Calculated properties

r²SCAN+rVV10 + harmonic transition-state theory on rescaled r²SCAN geometries and vibrations predicts that oxygen hopping between interstitial positions in cubic IrAl intermetallic (#221) (remark: not checked against measurements; the real crystal is probably full of vacancies, unlike this ideal one; most of the impurity would be trapped at vacancies, so a measured diffusivity would be lower) has a log10 diffusivity (m²/s, T = 100 °C) of -10.0, a log10 diffusivity (m²/s, T = 400 °C) of -8.7, a log10 diffusivity (m²/s, T = 800 °C) of -8.0, a diffusion activation energy Q (from the slope of the Arrhenius plot at 400 °C) of 0.23 eV and a common logarithm of the diffusion frequency factor D₀ in m²/s at 400 °C of -7.0.